Co3 Ge1 Sn5 (C2/m) | r2SCAN meta-GGA | shear elastic modulus 47 GPa | tensile modulus 120 GPa
pyroxene SrCoGe2O6 | r2SCAN+U | shear elastic modulus 51 GPa | tensile modulus 133 GPa
Ge2 In2 Te1 (R-3m) | r2SCAN+rVV10 | shear elastic modulus 12 GPa | tensile modulus 33 GPa
Bi2 Sc3 Se1 (Fddd) | r2SCAN+rVV10 | shear elastic modulus 43 GPa | tensile modulus 107 GPa
weberite calcium pyroantimonate | r2SCAN meta-GGA | shear elastic modulus 96 GPa | tensile modulus 240 GPa
Al1 Co2 Tb2 (Immm) | r2SCAN meta-GGA | shear elastic modulus 29 GPa | tensile modulus 79 GPa
Pd3 Sr1 Zn2 (P6/mmm) | r2SCAN meta-GGA | shear elastic modulus 49 GPa | tensile modulus 126 GPa
perovskite lutetium manganite | r2SCAN+U | shear elastic modulus 77 GPa | tensile modulus 203 GPa
Co2 Y13 (C2/m) | r2SCAN meta-GGA | shear elastic modulus 23 GPa | tensile modulus 58 GPa
Ca3Ga2P4 (C2/c) | r2SCAN+rVV10 | shear elastic modulus 38 GPa | tensile modulus 95 GPa
Ca1 Cu1 In5 (P4/mmm) | r2SCAN meta-GGA | shear elastic modulus 15 GPa | tensile modulus 41 GPa
Cd1 Hg1 (R-3m) | r2SCAN meta-GGA | shear elastic modulus 5 GPa | tensile modulus 14 GPa
Ag20 Au15 Ga1 (Pmm2) | r2SCAN meta-GGA | shear elastic modulus 25 GPa | tensile modulus 71 GPa
Ba2BiInSe5 (Cmc21) | r2SCAN+rVV10 | shear elastic modulus 21 GPa | tensile modulus 54 GPa
ScTi3As2 (I4mm) | r2SCAN meta-GGA | shear elastic modulus 75 GPa | tensile modulus 187 GPa
Cu2 Pt5 Sn1 (Pbam) | r2SCAN meta-GGA | shear elastic modulus 59 GPa | tensile modulus 161 GPa